DFT results

Compound & Method & Remark & Energy of reaction with all species adsorbed separately [eV] \\
\hline
the reaction RhCp(CO)2* + H* → Rh(CO)2* + CpH* on Rh(211) & r²SCAN+rVV10//rev-vdW-DF2 & this method puts whole depositions too far uphill; a bond is so stretched that an adsorbate may be little more than its pieces; the slab's lower magnetic state isn't used & 0.18 \\